First-principles data

Calculations on La<sub>7</sub>V<sub>8</sub>O<sub>24</sub> (P1) with r²SCAN yield a volume of 12 Å³ per atom.